compound & symmetry & functional & remark & energy of mixing from Ti2PdTe3Se3 and PdPt2Te3Se3 in the R3 structure [meV/atom] \\
\hline
TiPdPtTe3Se3 & R3 & rVV10 & doubtful: the cell and its end members may not have kept one structure & 46.96 \\